- hexagonal Ti(0001) on rhombohedral BiAlO3(11-20): r2SCAN+rVV10 shortest distance across 1.93 Å, interface dipole 0.458 eV
- fcc Pb(111) on orthorhombic SrH2(001), fit 4: r2SCAN+rVV10 shortest distance across 2.25 Å, interface dipole 1.04 eV
- orthorhombic NiGe(101) on tetragonal Zn3P2(101): r2SCAN+rVV10 shortest distance across 2.33 Å, interface dipole 0.540 eV
- C15 LuIr2(100) on tetragonal Cu2HgGeS4(001): r2SCAN+rVV10 shortest distance across 2.39 Å, interface dipole -1.57 eV
- α-MoB(001) on trigonal SrZn2As2(0001): r2SCAN+rVV10 shortest distance across 2.13 Å, interface dipole 0.923 eV
- C15 YNi2(100) on scheelite-type CaZnF4(001): r2SCAN+rVV10 shortest distance across 2.21 Å, interface dipole -0.444 eV
- fcc Ni(111) on hexagonal Al5C3N(0001): r2SCAN+rVV10 shortest distance across 2.17 Å, interface dipole 1.65 eV
- monoclinic ZrTe3(001) on cubic TiPtGe(100): r2SCAN+rVV10 shortest distance across 2.63 Å, interface dipole 0.438 eV